Computed values

With DFT (r2SCAN), we obtain for BaTcN3 (Cmcm) a formation energy of -0.51 eV per atom.
With r²SCAN+D3(BJ), we obtain for MgAgGaSe3 (Cm) (remark: doubtful: it includes the strain energy of another functional's geometry) a formation energy of -0.80 eV per atom.
Calculations on the niobium cadmium iodide NbCdI₄ (C2/m) with r²SCAN+rVV10 yield a formation energy of -0.69 eV per atom.
Calculations on Sc₂BiAsO₆ (R3m) with DFT (r2SCAN) yield a formation energy of -2.53 eV per atom.
With DFT (PBEsol), we obtain for Ba4LiAg3P4 (Imm2) a formation energy of -0.83 eV per atom.
With r²SCAN+D3(BJ), we obtain for Ba₃SiSe₅ (I4/mcm) a formation energy of -1.85 eV per atom.
With vdW-DF3-opt1, we obtain for the Ti-W compound TiW₂ (Fd-3m) (remark: doubtful: it includes the strain energy of another functional's geometry) a formation energy of 0.04 eV per atom.
Calculations on InBNAs (Amm2) with RPA@r²SCAN yield a formation energy of -0.11 eV per atom.